Relaxed structures from a DFT study of interstitial H in amorphous In-Sb oxide (In:Sb = 5:1)

They can include metastable forms and reference structures, such as a clean host or a free molecule. Learned potentials proposed many of the starting structures, and made any amorphous part.

A periodic cell (HIn50O100Sb10, charge +1), relaxed in r2SCAN:
161
Lattice="12.938 0 0 0 12.938 0 0 0 12.938" pbc="T T T"
O 2.998 7.424 0.068
O 0.617 0.474 0.245
In 4.609 12.066 0.167
Sb 10.902 4.472 0.372
O 10.171 9.227 0.404
O 8.313 11.202 0.53
In 11.722 1.421 0.586
In 3.241 5.07 0.578
O 7.312 8.825 0.78
O 1.94 10.843 0.937
O 3.382 0.554 1.137
O 5.618 2.824 1.104
In 3.096 9.201 1.129
In 10.725 11.229 1.105
O 2.542 3.143 1.187
In 0.124 6.803 1.21
O 12.334 3.434 1.258
In 5.784 7.416 1.305
O 7.545 6.067 1.377
O 11.182 6.084 1.419
In 7.618 3.17 1.614
O 9.559 3.991 1.782
O 4.727 5.685 1.878
O 5.845 11.799 1.922
O 8.093 1.093 1.953
O 1.557 5.551 2.017
In 1.62 12.63 2.003
O 1.286 8.282 2.224
In 4.107 2.232 2.328
In 7.4 10.314 2.315
O 4.601 8.749 2.399
O 12.363 11.563 2.488
O 10.872 1.203 2.561
In 0.937 3.54 2.679
O 9.424 11.538 2.917
In 8.466 6.829 3.119
O 1.013 1.405 3.166
O 8.784 8.836 3.24
In 0.47 9.859 3.305
O 6.753 4.053 3.391
Sb 9.2 0.589 3.492
In 10.278 3.949 3.747
Sb 5.265 5.343 3.739
O 6.41 6.985 3.692
O 1.882 11.333 3.681
O 3.948 3.831 3.828
In 1.973 6.811 3.751
In 12.312 0.314 3.911
O 4.368 0.895 3.891
In 5.67 12.129 4.013
O 12.241 3.546 4.191
O 6.41 10.158 4.166
O 8.931 2.439 4.286
O 11.712 9.16 4.3
O 3.939 6.729 4.359
H 3.559 0.818 4.463
O 12.194 6.32 4.547
In 5.031 8.654 4.524
In 9.824 10.064 4.487
O 7.66 12.888 4.495
O 1.543 4.891 4.559
O 9.166 5.536 4.556
O 10.508 0.199 4.911
O 1.194 8.362 4.937
In 7.222 3.341 5.337
O 5.661 4.904 5.636
O 3.551 10.046 5.643
Sb 12.794 4.775 5.672
Sb 12.393 7.915 5.736
In 2.028 11.569 5.713
In 3.13 4.157 5.81
O 2.69 0.6 5.88
O 0.074 12.578 5.871
O 5.478 12.227 6.081
O 10.536 7.737 6.411
O 9.906 10.758 6.354
O 11.031 4.395 6.473
In 7.471 0.021 6.608
O 6.472 1.905 6.581
O 1.028 3.522 6.602
In 0.98 1.455 6.736
In 9.426 5.91 6.712
O 5.12 8.338 6.732
In 4.573 1.001 6.787
O 3.361 5.871 6.926
O 0.275 6.341 6.889
In 10.928 12.546 6.95
O 8.424 3.915 6.972
O 12.604 9.359 7.066
O 3.774 2.857 7.218
In 5.363 6.313 7.257
O 9.235 0.819 7.361
In 10.094 2.683 7.448
Sb 3.769 9.551 7.507
O 11.906 1.552 7.56
O 7.413 6.207 7.647
O 2.31 11.051 7.782
In 10.592 9.368 7.932
O 2.317 8.411 8.076
In 1.957 6.302 8.284
O 8.625 9.27 8.539
O 7.008 12.112 8.46
O 1.628 1.306 8.751
In 7.311 4.126 8.828
O 9.791 6.369 8.823
O 10.628 11.473 8.773
O 4.374 0.66 8.903
In 0.76 9.703 8.909
O 5.116 4.923 9.015
O 4.459 10.282 9.13
In 3.728 2.959 9.262
In 8 7.483 9.272
O 9.357 3.391 9.423
O 12.277 4.024 9.396
O 2.14 4.404 9.391
In 2.639 12.489 9.384
In 12.749 1.91 9.546
O 5.829 7.65 9.495
In 8.504 11.163 9.46
O 11.864 8.952 9.658
In 6.266 0.45 9.893
O 6.293 2.582 9.861
O 0.584 11.629 9.933
O 0.74 6.571 10.006
In 10.559 5.054 10.136
O 3.446 6.941 10.301
O 11.174 0.996 10.38
O 7.198 5.54 10.536
Sb 5.231 6.096 10.62
O 8.31 0.17 10.735
Sb 0.71 4.577 10.706
In 11.338 11.941 10.722
O 1.848 9.282 10.832
In 5.232 9.272 10.819
In 9.369 1.969 10.958
O 7.089 10.221 11.026
O 9.74 10.484 11.082
O 3.754 2.392 11.243
O 0.796 2.728 11.315
O 8.796 7.93 11.334
Sb 1.876 7.43 11.417
O 2.853 12.524 11.48
In 11.424 8.916 11.642
O 12.069 5.189 11.772
In 1.296 11.153 11.931
O 5.911 0.359 12.029
In 5.703 2.715 11.959
O 4.801 4.787 11.983
O 9.565 5.13 12.03
O 1.742 5.465 12.102
O 5.825 7.335 12.085
O 10.711 2.803 12.326
Sb 8.447 9.626 12.312
O 12.195 10.814 12.315
In 2.272 1.593 12.428
In 7.958 6.332 12.357
O 0.191 7.871 12.41
O 7.825 2.456 12.462
O 4.365 10.083 12.518
In 7.948 0.24 12.912
O 10.334 12.913 12.863

A periodic cell (HIn50O100Sb10, charge +1), relaxed in HSE06:
161
Lattice="12.938 0 0 0 12.938 0 0 0 12.938" pbc="T T T"
O 2.953 7.434 0.078
In 4.633 12.072 0.179
O 0.617 0.509 0.277
Sb 10.917 4.475 0.373
O 10.171 9.265 0.385
O 8.29 11.211 0.52
In 11.711 1.422 0.59
In 3.241 5.074 0.587
O 7.31 8.854 0.77
O 1.95 10.849 0.925
O 3.383 0.555 1.107
O 5.627 2.813 1.119
In 3.102 9.208 1.113
In 10.711 11.257 1.083
O 2.55 3.15 1.204
In 0.154 6.809 1.194
O 12.328 3.424 1.252
In 5.803 7.413 1.325
O 7.578 6.128 1.394
O 11.231 6.072 1.405
In 7.625 3.15 1.628
O 9.562 3.999 1.772
O 4.736 5.674 1.885
O 5.844 11.8 1.926
O 8.086 1.095 1.97
O 1.555 5.546 2.019
In 1.635 12.635 1.993
O 1.279 8.284 2.229
In 4.104 2.236 2.324
In 7.394 10.319 2.309
O 4.586 8.73 2.383
O 12.328 11.519 2.482
O 10.87 1.194 2.57
In 0.919 3.527 2.666
O 9.411 11.546 2.904
O 0.994 1.393 3.158
In 8.443 6.847 3.169
O 8.765 8.847 3.263
In 0.453 9.841 3.314
O 6.759 4.07 3.39
Sb 9.203 0.591 3.49
In 10.26 3.959 3.736
Sb 5.261 5.341 3.745
In 1.969 6.797 3.748
O 6.39 6.987 3.694
O 1.819 11.345 3.691
O 4.317 0.848 3.832
In 12.314 0.271 3.884
O 3.971 3.821 3.865
In 5.686 12.146 4.01
O 6.368 10.161 4.137
O 12.22 3.577 4.169
O 8.935 2.443 4.282
O 3.931 6.724 4.342
O 11.711 9.138 4.319
In 9.85 10.086 4.448
H 3.555 0.812 4.46
In 5.015 8.652 4.512
O 7.675 12.881 4.496
O 1.531 4.888 4.558
O 9.164 5.539 4.572
O 12.168 6.309 4.571
O 10.514 0.175 4.883
O 1.174 8.326 4.931
In 7.234 3.371 5.34
O 5.704 4.941 5.626
O 3.546 10.043 5.647
Sb 12.783 4.765 5.66
Sb 12.388 7.89 5.744
In 2.047 11.588 5.71
In 3.099 4.135 5.82
O 2.685 0.615 5.888
O 0.07 12.585 5.857
O 5.468 12.27 6.064
O 9.957 10.734 6.319
O 6.438 1.923 6.52
O 11.036 4.384 6.483
O 10.555 7.701 6.453
In 7.44 0.062 6.599
O 1.006 3.489 6.557
In 0.941 1.434 6.733
In 9.436 5.895 6.738
O 5.086 8.313 6.723
In 4.553 1.018 6.808
O 3.376 5.834 6.936
O 0.288 6.313 6.875
In 10.9 12.555 6.915
O 8.418 3.917 7.003
O 12.61 9.307 7.082
O 9.223 0.837 7.298
O 3.772 2.874 7.25
In 5.372 6.301 7.256
In 10.083 2.685 7.454
Sb 3.758 9.536 7.498
O 11.871 1.543 7.577
O 7.412 6.206 7.681
O 2.325 11.04 7.774
In 10.595 9.38 7.911
O 2.322 8.395 8.077
In 1.956 6.287 8.265
O 8.645 9.271 8.549
O 7.031 12.159 8.463
O 1.555 1.243 8.722
O 10.594 11.487 8.727
O 4.375 0.654 8.906
In 7.345 4.161 8.878
O 9.764 6.315 8.857
In 0.768 9.67 8.906
O 5.134 4.96 9.046
O 4.478 10.239 9.1
In 3.827 3.04 9.287
In 8.015 7.494 9.284
O 9.373 3.359 9.45
O 12.298 4.015 9.403
O 2.158 4.407 9.39
In 2.625 12.502 9.362
O 5.864 7.656 9.547
In 8.49 11.164 9.46
In 12.734 1.907 9.55
O 11.847 9.011 9.672
In 6.263 0.473 9.9
O 6.264 2.611 9.854
O 0.591 11.576 9.91
O 0.768 6.559 9.998
In 10.579 5.023 10.153
O 3.473 6.958 10.336
O 11.226 0.949 10.451
O 7.197 5.537 10.586
In 11.401 11.876 10.615
O 8.295 0.195 10.736
Sb 0.733 4.567 10.7
Sb 5.247 6.116 10.657
O 1.837 9.261 10.832
In 5.241 9.285 10.816
In 9.406 1.931 10.98
O 7.092 10.225 11.02
O 9.73 10.52 11.08
O 3.773 2.39 11.242
O 0.827 2.725 11.29
O 8.782 7.953 11.344
Sb 1.88 7.418 11.409
O 2.807 12.535 11.447
In 11.438 8.94 11.656
O 12.092 5.152 11.762
In 1.309 11.134 11.918
O 5.915 0.359 12.029
In 5.707 2.715 11.98
O 4.787 4.789 11.982
O 9.601 5.168 12.044
O 1.758 5.462 12.089
O 5.822 7.331 12.122
O 10.714 2.815 12.328
Sb 8.446 9.649 12.307
O 12.199 10.847 12.291
In 2.276 1.583 12.408
In 7.987 6.353 12.377
O 0.181 7.849 12.385
O 7.822 2.455 12.472
O 4.355 10.111 12.495
O 10.274 0.024 12.932
In 7.958 0.251 12.918

A periodic cell (HIn50O100Sb10, charge -1), relaxed in r2SCAN:
161
Lattice="12.938 0 0 0 12.938 0 0 0 12.938" pbc="T T T"
O 3.02 7.381 0.069
In 4.469 12.011 0.085
In 7.55 0.187 0.17
O 0.699 0.419 0.343
Sb 10.895 4.427 0.402
O 10.121 9.133 0.4
O 8.443 11.237 0.465
In 11.797 1.404 0.615
In 3.275 5.057 0.597
O 7.225 8.975 0.777
O 3.534 0.722 0.98
O 5.621 2.943 1.143
In 3.028 9.188 1.077
O 2.237 11.069 1.108
In 10.626 11.201 1.06
O 12.394 3.421 1.227
In 0.138 6.744 1.197
In 5.754 7.526 1.235
O 2.585 3.159 1.293
O 7.566 6.258 1.362
O 11.202 6.035 1.456
In 7.632 3.24 1.626
O 6.077 12.072 1.662
O 9.597 3.958 1.831
O 4.763 5.775 1.854
O 8.138 1.2 2.01
O 1.574 5.554 2.06
O 1.281 8.296 2.19
In 7.436 10.439 2.322
O 4.529 8.791 2.376
In 2.216 12.816 2.395
O 10.956 1.084 2.548
In 4.251 2.233 2.471
In 0.952 3.52 2.72
O 11.897 11.175 2.725
O 9.25 11.66 2.879
In 8.459 7.01 3.119
O 0.973 1.398 3.198
O 8.788 9.018 3.283
In 0.392 9.76 3.332
O 6.934 4.327 3.364
Sb 9.253 0.664 3.523
O 3.919 0.501 3.585
Sb 5.338 5.447 3.712
O 6.409 7.14 3.722
O 4.023 3.917 3.789
In 10.274 4.094 3.824
In 1.967 6.787 3.782
O 1.381 11.512 3.846
In 12.396 0.068 3.861
In 5.705 12.421 3.907
O 6.2 10.386 4.01
O 12.256 3.609 4.174
H 5.937 2.035 4.311
O 3.95 6.77 4.349
O 9.039 2.489 4.38
O 11.703 9.013 4.389
In 10.049 10.295 4.35
O 9.309 5.779 4.503
In 4.993 8.764 4.483
O 7.703 0.075 4.562
O 1.614 4.847 4.61
O 12.323 6.336 4.584
O 10.555 0.086 4.871
O 1.244 8.37 4.953
In 7.072 3.165 5.265
O 5.631 4.905 5.621
Sb 12.83 4.77 5.698
O 3.465 10.159 5.697
In 3.277 4.247 5.805
Sb 12.462 7.9 5.84
In 1.898 11.576 5.857
O 5.52 12.437 6.005
O 12.93 12.603 6.004
O 2.597 0.531 6.195
O 10.013 10.742 6.319
O 10.999 4.42 6.403
O 10.67 7.68 6.589
In 7.441 0.092 6.669
O 1.006 3.548 6.686
In 9.382 5.974 6.671
O 5.067 8.417 6.66
In 4.517 1.049 6.818
In 0.896 1.501 6.788
O 8.336 3.993 6.869
O 0.347 6.319 6.936
O 3.434 5.937 6.96
In 10.919 12.565 6.978
O 6.498 2.049 7.077
O 12.693 9.39 7.117
O 3.723 2.896 7.245
In 5.465 6.398 7.214
O 9.236 0.855 7.305
O 7.496 6.673 7.297
In 10.031 2.746 7.403
Sb 3.718 9.543 7.526
O 11.85 1.63 7.591
In 10.618 9.409 7.932
O 2.225 10.994 7.919
O 2.313 8.38 8.133
In 2.019 6.265 8.335
O 7.001 12.086 8.469
In 7.098 3.663 8.606
O 8.667 9.3 8.592
O 9.721 6.261 8.83
O 10.624 11.492 8.807
O 4.261 0.621 8.93
O 1.554 1.366 8.875
O 5.256 4.905 8.886
In 0.76 9.681 9.046
O 4.493 10.258 9.114
In 8.009 7.464 9.194
In 3.357 2.736 9.266
O 9.211 3.237 9.41
O 12.16 4.038 9.447
O 2.024 4.374 9.412
O 5.813 7.61 9.409
In 2.521 12.46 9.439
In 8.517 11.18 9.508
In 12.615 1.943 9.6
O 11.857 8.928 9.687
In 6.184 0.361 9.909
O 6.254 2.446 10.009
O 0.731 6.567 10.026
O 0.521 11.652 10.088
In 10.352 4.917 10.168
O 11.028 0.966 10.287
O 3.445 6.821 10.276
O 7.225 5.527 10.487
Sb 5.288 6.028 10.536
Sb 0.607 4.605 10.744
In 5.25 9.22 10.789
In 11.322 11.941 10.811
O 8.193 0.06 10.867
O 1.885 9.262 10.903
O 7.075 10.227 11.028
In 9.266 1.846 11.062
O 9.78 10.432 11.095
O 3.63 2.474 11.275
O 8.743 7.917 11.31
O 0.698 2.748 11.366
Sb 1.9 7.401 11.418
O 2.836 12.511 11.497
In 11.431 8.862 11.672
O 11.981 5.218 11.798
O 5.723 0.369 11.977
In 5.604 2.696 11.995
O 4.836 4.792 11.97
O 5.805 7.345 12.011
O 9.486 5.036 12.103
O 1.708 5.435 12.141
In 1.196 11.415 12.205
O 10.694 2.756 12.347
In 7.912 6.311 12.314
Sb 8.44 9.609 12.296
O 0.209 7.827 12.423
O 12.22 10.696 12.434
In 2.223 1.678 12.526
O 7.744 2.364 12.536
O 4.378 10.005 12.505
O 10.582 12.857 12.752

A periodic cell (HIn50O100Sb10, charge -1), relaxed in HSE06:
161
Lattice="12.938 0 0 0 12.938 0 0 0 12.938" pbc="T T T"
O 2.979 7.391 0.065
In 4.45 12.028 0.085
In 7.537 0.17 0.163
O 0.667 0.476 0.257
Sb 10.899 4.425 0.394
O 10.135 9.159 0.393
O 8.454 11.243 0.488
In 11.764 1.397 0.605
In 3.267 5.089 0.582
O 7.223 9 0.771
O 3.495 0.724 0.992
O 5.636 2.905 1.141
In 3.025 9.204 1.055
O 2.257 11.095 1.108
In 10.65 11.202 1.073
O 12.373 3.399 1.218
In 0.146 6.768 1.178
In 5.752 7.533 1.236
O 2.585 3.189 1.284
O 11.237 6.017 1.438
O 7.56 6.318 1.369
In 7.641 3.171 1.653
O 6.074 12.068 1.66
O 9.583 3.974 1.814
O 4.758 5.769 1.852
O 8.151 1.144 2.021
O 1.555 5.563 2.048
O 1.266 8.315 2.182
In 7.435 10.44 2.317
In 4.232 2.255 2.444
O 4.503 8.765 2.366
O 10.944 1.063 2.539
In 2.263 12.797 2.46
O 12.04 11.244 2.618
In 0.93 3.522 2.693
O 9.308 11.603 2.921
O 0.976 1.382 3.174
In 8.408 6.972 3.161
O 6.915 4.334 3.339
O 8.726 8.977 3.322
In 0.395 9.777 3.336
Sb 9.269 0.633 3.532
O 3.968 0.534 3.577
Sb 5.316 5.437 3.707
O 6.377 7.123 3.742
In 12.401 0.059 3.84
O 4.025 3.901 3.809
In 10.258 4.08 3.801
In 1.958 6.793 3.763
O 1.446 11.477 3.883
In 5.73 12.428 3.91
O 6.169 10.383 3.982
O 12.244 3.649 4.144
H 6 2.03 4.335
O 9.027 2.478 4.334
O 3.929 6.758 4.329
O 11.699 9.075 4.406
In 9.949 10.206 4.425
O 9.3 5.752 4.511
In 4.985 8.752 4.475
O 7.736 0.026 4.568
O 1.598 4.871 4.602
O 12.286 6.351 4.596
O 10.584 0.113 4.872
O 1.212 8.356 4.931
In 7.079 3.191 5.261
O 5.643 4.913 5.603
Sb 12.818 4.783 5.676
O 3.472 10.159 5.736
In 3.246 4.237 5.806
Sb 12.448 7.906 5.833
In 1.905 11.573 5.895
O 5.534 12.488 5.997
O 12.933 12.605 5.995
O 2.59 0.527 6.223
O 10.002 10.746 6.345
O 11.011 4.419 6.409
O 0.987 3.524 6.617
O 10.661 7.694 6.582
O 5.043 8.383 6.646
In 7.438 0.133 6.673
In 9.386 5.973 6.681
In 4.506 1.056 6.838
In 0.877 1.489 6.792
O 8.342 3.988 6.871
O 0.349 6.317 6.911
O 3.455 5.897 6.978
In 10.911 12.573 6.97
O 6.487 2.068 7.087
O 12.691 9.36 7.131
In 5.487 6.379 7.203
O 9.244 0.883 7.26
O 3.707 2.897 7.257
O 7.51 6.695 7.293
In 10.045 2.758 7.416
Sb 3.725 9.516 7.536
O 11.846 1.623 7.609
O 2.234 10.977 7.948
In 10.627 9.416 7.95
O 2.317 8.367 8.119
In 2.018 6.263 8.311
O 7.03 12.127 8.477
In 7.091 3.625 8.588
O 8.686 9.297 8.617
O 9.709 6.247 8.84
O 10.614 11.511 8.805
O 4.249 0.617 8.94
O 1.527 1.349 8.876
O 5.339 4.935 8.889
In 0.77 9.673 9.059
O 4.527 10.215 9.097
In 8.012 7.464 9.199
In 3.28 2.706 9.265
O 9.215 3.231 9.413
O 12.147 4.034 9.45
O 1.999 4.369 9.379
O 5.837 7.62 9.444
In 8.514 11.177 9.514
In 2.504 12.454 9.451
In 12.599 1.948 9.611
O 11.859 8.95 9.695
In 6.179 0.363 9.921
O 6.319 2.432 10.039
O 0.742 6.552 10.006
O 0.525 11.645 10.102
In 10.345 4.909 10.172
O 11.032 0.97 10.318
O 3.457 6.786 10.277
O 7.231 5.56 10.551
Sb 5.309 6.04 10.55
Sb 0.603 4.612 10.721
In 5.272 9.227 10.808
In 11.32 11.941 10.807
O 8.189 0.059 10.881
O 1.901 9.216 10.864
O 7.087 10.24 11.045
In 9.25 1.841 11.063
O 9.779 10.446 11.101
O 3.641 2.46 11.26
O 0.724 2.768 11.329
O 8.73 7.943 11.331
Sb 1.906 7.382 11.392
O 2.831 12.515 11.495
In 11.452 8.888 11.677
O 11.991 5.186 11.789
O 5.716 0.361 11.978
In 5.611 2.705 11.991
O 4.829 4.79 11.957
O 5.77 7.358 12.031
O 9.511 5.071 12.107
O 1.718 5.432 12.105
In 1.171 11.501 12.241
In 7.939 6.339 12.341
Sb 8.451 9.629 12.306
O 10.665 2.759 12.355
O 0.205 7.802 12.385
O 12.235 10.703 12.422
In 2.224 1.708 12.528
O 4.372 10.028 12.497
O 7.746 2.333 12.56
O 10.592 12.833 12.755

A periodic cell (In50O100Sb10), relaxed in r2SCAN:
160
Lattice="12.938 0 0 0 12.938 0 0 0 12.938" pbc="T T T"
In 4.484 12.03 0.025
In 7.554 0.186 0.098
O 3.002 7.404 0.065
O 0.706 0.421 0.275
Sb 10.918 4.435 0.408
O 10.13 9.151 0.364
O 8.428 11.233 0.421
In 11.82 1.398 0.578
In 3.259 5.082 0.588
O 7.272 8.909 0.759
O 3.534 0.716 0.96
In 10.628 11.221 1.023
O 5.645 2.924 1.062
In 3.054 9.212 1.065
O 2.269 11.095 1.077
O 12.395 3.415 1.239
In 0.145 6.761 1.185
O 2.573 3.17 1.257
In 5.783 7.473 1.3
O 7.587 6.158 1.414
O 11.224 6.03 1.483
In 7.648 3.248 1.55
O 6.056 12.021 1.621
O 9.601 3.969 1.822
O 8.162 1.208 1.906
O 4.766 5.708 1.879
O 1.58 5.557 2.035
O 1.293 8.304 2.167
In 7.455 10.403 2.272
In 4.23 2.276 2.356
O 4.509 8.729 2.386
In 2.263 12.817 2.412
O 10.954 1.062 2.502
In 0.95 3.513 2.712
O 11.865 11.153 2.73
O 9.223 11.649 2.832
O 0.978 1.376 3.167
In 8.492 6.99 3.153
O 8.816 8.989 3.265
In 0.377 9.739 3.314
O 6.802 4.078 3.377
Sb 9.227 0.663 3.452
O 4.019 0.609 3.584
Sb 5.326 5.383 3.738
In 2.004 6.787 3.74
O 6.419 7.071 3.69
In 12.377 0.069 3.831
In 10.298 4.086 3.8
O 1.41 11.474 3.808
In 5.663 12.299 3.848
O 4.043 3.831 3.853
O 6.231 10.294 3.963
O 12.248 3.554 4.184
O 9.04 2.49 4.321
In 10.077 10.31 4.298
O 7.603 0.15 4.419
O 3.961 6.726 4.362
O 11.686 8.97 4.357
In 4.993 8.715 4.486
O 1.569 4.86 4.562
O 9.151 5.642 4.573
O 12.193 6.274 4.603
O 10.502 0.054 4.814
O 1.208 8.309 4.921
In 7.259 3.347 5.325
O 5.729 4.949 5.625
Sb 12.806 4.741 5.692
O 3.439 10.072 5.665
In 3.166 4.18 5.798
Sb 12.427 7.86 5.814
In 1.85 11.5 5.838
O 5.483 12.262 5.948
O 12.896 12.571 5.949
O 2.561 0.468 6.099
O 10.008 10.723 6.276
In 7.419 0.062 6.536
O 6.395 1.932 6.513
O 11.011 4.373 6.454
O 1.033 3.513 6.629
O 10.63 7.659 6.584
In 4.488 0.966 6.668
O 5.099 8.376 6.673
In 0.905 1.456 6.77
In 9.427 5.914 6.751
O 3.393 5.884 6.922
O 0.332 6.296 6.914
In 10.892 12.555 6.931
O 8.4 3.924 7.01
O 12.69 9.362 7.075
O 9.207 0.84 7.25
O 3.747 2.836 7.173
In 5.397 6.351 7.241
In 10.065 2.688 7.505
Sb 3.737 9.534 7.508
O 11.874 1.585 7.589
O 7.441 6.299 7.593
In 10.618 9.415 7.902
O 2.242 10.99 7.891
O 2.326 8.378 8.12
In 2.002 6.274 8.311
O 7.029 12.131 8.396
O 8.646 9.294 8.525
O 4.32 0.626 8.832
O 1.608 1.373 8.828
O 10.613 11.492 8.769
In 7.28 4.092 8.851
O 9.742 6.273 8.888
O 5.15 4.947 8.969
In 0.767 9.703 9.015
O 4.508 10.268 9.083
In 3.535 2.806 9.201
In 8.022 7.503 9.249
O 12.235 4.029 9.423
O 2.098 4.388 9.398
In 2.577 12.489 9.394
O 9.296 3.298 9.489
O 5.84 7.633 9.477
In 8.506 11.188 9.454
In 12.69 1.922 9.591
O 11.864 8.941 9.651
In 6.232 0.443 9.817
O 6.255 2.553 9.838
O 0.74 6.569 10.011
O 0.535 11.676 10.047
In 10.477 4.956 10.206
O 11.068 0.981 10.257
O 3.448 6.917 10.293
O 7.188 5.492 10.553
Sb 5.238 6.072 10.597
Sb 0.673 4.595 10.722
O 8.207 0.083 10.811
In 5.241 9.245 10.778
In 11.329 11.945 10.763
O 1.854 9.298 10.901
O 7.087 10.215 10.991
O 9.775 10.427 11.044
In 9.323 1.84 11.068
O 3.675 2.435 11.208
O 8.743 7.899 11.304
O 0.736 2.748 11.36
Sb 1.882 7.434 11.412
O 2.862 12.511 11.456
In 11.442 8.891 11.64
O 12.034 5.195 11.798
O 5.744 0.391 11.904
In 5.636 2.719 11.905
O 4.78 4.788 11.973
O 9.531 5.088 12.113
O 1.726 5.46 12.12
O 5.833 7.31 12.077
In 1.213 11.416 12.163
Sb 8.447 9.608 12.263
O 7.75 2.402 12.45
O 10.713 2.771 12.35
In 7.931 6.321 12.363
O 0.187 7.832 12.405
O 12.222 10.724 12.403
In 2.252 1.662 12.468
O 4.394 10.013 12.488
O 10.561 12.874 12.708

A periodic cell (HIn50O100Sb10, charge +1), relaxed in r2SCAN:
161
Lattice="12.938 0 0 0 12.938 0 0 0 12.938" pbc="T T T"
In 7.542 0.168 0.082
O 2.992 7.402 0.057
In 4.448 12.032 0.092
O 0.678 0.478 0.255
Sb 10.889 4.449 0.357
O 10.203 9.21 0.424
O 8.46 11.25 0.489
In 11.782 1.434 0.58
In 3.263 5.047 0.579
O 7.313 8.902 0.778
O 2.132 10.955 0.869
O 5.562 2.84 1.065
In 3.051 9.177 1.108
In 10.758 11.255 1.074
O 3.411 0.57 1.207
O 2.566 3.137 1.227
In 0.12 6.772 1.208
O 12.334 3.435 1.26
In 5.78 7.497 1.279
O 11.184 6.042 1.442
O 7.539 6.149 1.383
In 7.57 3.17 1.578
O 9.527 3.983 1.747
O 6.033 11.991 1.665
O 8.118 1.122 1.942
O 4.712 5.776 1.857
O 1.565 5.56 2.032
In 1.639 12.646 2.032
O 1.246 8.313 2.215
In 7.466 10.395 2.274
In 4.157 2.225 2.442
O 4.589 8.83 2.371
O 10.896 1.179 2.537
O 12.389 11.561 2.474
In 0.946 3.549 2.687
O 9.452 11.564 2.902
In 8.425 6.862 3.148
O 0.996 1.42 3.183
O 6.716 4.13 3.321
O 8.745 8.867 3.276
In 0.424 9.862 3.347
Sb 9.225 0.635 3.48
In 10.29 4.015 3.688
Sb 5.232 5.431 3.717
O 6.381 7.074 3.684
O 1.871 11.313 3.678
O 3.88 3.969 3.8
In 1.966 6.848 3.753
In 5.73 12.344 3.848
In 12.321 0.298 3.918
O 6.349 10.323 4.038
O 4.735 1.177 4.091
O 12.228 3.592 4.182
O 8.963 2.494 4.254
O 3.924 6.83 4.348
O 11.649 9.25 4.389
In 5.017 8.767 4.49
In 9.771 10.125 4.501
O 7.709 12.917 4.473
O 1.487 4.97 4.59
O 9.082 5.507 4.572
O 12.07 6.344 4.601
O 10.518 0.211 4.914
O 1.113 8.375 4.935
In 7.313 3.521 5.248
O 5.705 4.98 5.59
O 3.523 10.046 5.647
Sb 12.753 4.796 5.694
In 2.015 11.575 5.71
In 3.088 4.168 5.787
Sb 12.329 7.935 5.774
O 0.024 12.544 5.881
O 5.586 12.19 6.002
O 2.633 0.539 6.072
O 9.419 10.95 6.321
In 4.637 1.027 6.44
O 10.462 7.802 6.445
O 11.01 4.396 6.511
In 7.641 12.234 6.491
O 6.56 2.081 6.6
O 1.005 3.513 6.58
In 0.922 1.441 6.746
In 9.422 5.927 6.741
O 5.131 8.372 6.711
H 7.391 1.683 6.934
O 3.36 5.879 6.903
O 0.237 6.368 6.91
O 8.422 3.949 6.999
In 10.829 12.599 6.972
O 3.876 2.858 7.103
O 12.518 9.397 7.089
In 5.371 6.338 7.234
O 9.031 0.844 7.261
In 10.036 2.665 7.491
Sb 3.748 9.535 7.506
O 11.848 1.546 7.55
O 7.429 6.267 7.614
O 2.267 11.005 7.793
O 2.292 8.39 8.059
In 10.572 9.323 8.061
In 1.962 6.282 8.28
O 7.01 12.016 8.458
O 8.601 9.282 8.581
O 4.363 0.664 8.748
O 10.62 11.438 8.73
O 1.61 1.37 8.788
In 7.27 4.117 8.834
O 9.805 6.372 8.85
In 0.753 9.713 8.911
O 5.154 4.954 8.971
In 3.534 2.772 9.131
O 4.445 10.282 9.12
In 7.995 7.47 9.286
In 2.655 12.496 9.31
O 12.252 4.005 9.398
O 2.105 4.37 9.352
O 9.306 3.332 9.465
O 5.825 7.665 9.484
In 12.689 1.899 9.577
In 8.497 11.175 9.556
O 11.895 8.9 9.681
In 6.219 0.441 9.79
O 6.328 2.548 9.856
O 0.559 11.658 9.922
O 0.738 6.544 10.003
In 10.514 4.993 10.142
O 11.033 0.963 10.2
O 3.436 6.913 10.273
O 7.208 5.555 10.52
Sb 5.23 6.092 10.593
Sb 0.696 4.56 10.701
O 8.197 0.093 10.819
O 1.836 9.264 10.825
In 5.266 9.277 10.8
In 11.354 11.957 10.77
In 9.292 1.873 11.037
O 7.12 10.221 11.067
O 9.809 10.438 11.07
O 3.681 2.428 11.172
O 0.75 2.714 11.338
Sb 1.88 7.406 11.402
O 8.811 7.921 11.35
O 2.85 12.54 11.422
In 11.461 8.883 11.666
O 12.05 5.18 11.769
O 5.713 0.36 11.914
In 5.63 2.712 11.901
In 1.314 11.168 11.903
O 4.815 4.794 11.97
O 9.535 5.101 12.037
O 1.752 5.432 12.093
O 5.838 7.336 12.067
O 10.708 2.775 12.305
Sb 8.5 9.621 12.323
O 12.265 10.74 12.323
In 7.943 6.328 12.357
O 0.208 7.828 12.414
In 2.294 1.629 12.458
O 7.738 2.373 12.476
O 4.37 10.028 12.489
O 10.585 12.872 12.724
